Crystal  Case  Functional  Remark  Result
aqueous reaction H2O2 + H8Si4 (SMILES [SiH2]1[SiH2][SiH2][SiH2]1) → H2O + H8OSi4 (SMILES O1[SiH2][SiH2][SiH2][SiH2]1)  un-ionized molecules at 1 M in pure water, without explicit solvation  r2SCAN-D4/SMD//B3LYP-D4  checked against only a few measurements  Δ_rG(25 °C) -507.1 kJ mol⁻¹
aqueous reaction H2SO4 + Ga(OH)2(NHGa(OH)2(H2O))(H2O) → S(O)2(OH)(OGa(OH)2(H2O)) + Ga(OH)2(NH2)(H2O)  un-ionized molecules at 1 M in pure water, without explicit solvation  LC-ωPBE-D3(BJ)/SMD//B3LYP-D4  checked against only a few measurements  Δ_rG(25 °C) -67.5 kJ mol⁻¹
HCl + Si(OH)3(N(SiH3)2) → SiCl(OH)3 + SiH3(NHSiH3) (in water)  un-ionized molecules at 1 M in pure water, without explicit solvation  ωB97M-V/SMD//B3LYP-D4  checked against only a few measurements  Δ_rG(25 °C) -29.9 kJ mol⁻¹; E_el(products) − E_el(reactants) -22.1 kJ mol⁻¹
NH2OH + Si(OH)3(OB(OH)2) → B(OH)2(ONH2) + Si(OH)4 (in water)  un-ionized molecules at 1 M in pure water, without explicit solvation  PBE0-D3(BJ)/SMD//B3LYP-D4  checked against only a few measurements  Δ_rG(25 °C) -4.9 kJ mol⁻¹